{"formula": "TS2 for W–O bond cleavage in WO2(OH)-OWO2OH (WO3 cluster model) by aqueous HF2⁻", "case": "3 further explicit waters, etchant at 1 mol/L, a path on which the metal first binds the new group; at this point: W-F forms and H transfer", "xc": "ωB97M-V/SMD//B3LYP-D4", "Wiberg index for the partially formed W-F bond": 0.05}